Calculated properties

LDA gives AuCuZn2 (No. 59) (-1.6% biaxial strain in the (001) plane) a calculated VBM–CBM gap of 0.0 eV. PBEsol gives Zr3TaMn8 (No. 160) (no spin) a unit cell dimension a of 4.851 Å, a lattice constant c of 23.78 Å, a ρ_calc of 9.190 g/cm^3 and an average nearest-neighbor distance ⟨d_NN⟩ of 2.547 Å. rVV10 gives C8H20AsLiO4 (No. 15) (at 12 GPa) (remark: without LO-TO splitting) a highest phonon wavenumber at q = 0 (without LO–TO splitting) of 3147 1/cm. PBEsol gives ordered Mg0.5Cd0.5SnO3 (No. 146) a directionally averaged hole effective mass (harmonic mean) of 2.107 m_0. MACE-MPA-0 (machine-learned potential) gives Hg3ZnSe3Te (Pmm2) a mean atomic volume of 31 Å3/atom. PBEsol predicts that MnB2GeO6 (No. 148) (spins ferromagnetic) has a mean atomic volume of 9 Å3/atom. r2SCAN+D3(BJ) gives RbBaCl3 (No. 148) (remark: doubtful: it includes the strain energy of another functional's geometry) a ΔH_f of -2.6 eV per atom. PBEsol gives MgAg2SiSSe3 (No. 8) a mean atomic volume of 24 Å3/atom. SOGGA predicts that BaSrAu3 (No. 38) (at 6 GPa) has a calculated VBM–CBM gap of 0.0 eV. r2SCAN+SOC gives MgMnRh2 (Fm-3m) (on the lattice of MgTaRh2) a calculated VBM–CBM gap of 0.0 eV. LDA gives Mn2CrSi (I4/mmm) (remark: doubtful) a DOS within ~0.2 eV of E_F of 1.248 states/eV per atom, a spin polarisation of the electronic states near the Fermi level of 27.86 %, a G_Hill of 62.40 GPa, a Hill-averaged Young's modulus of 173.1 GPa, an elastic tensor component C11 of 385.9 GPa and an elastic tensor component C12 of 162.4 GPa. SevenNet-0+D3(BJ) (machine-learned potential) gives C5H7F2N5 (No. 62) a wavenumber of the lowest-lying optical phonon at the Brillouin zone centre (negative if imaginary) of 21.73 1/cm.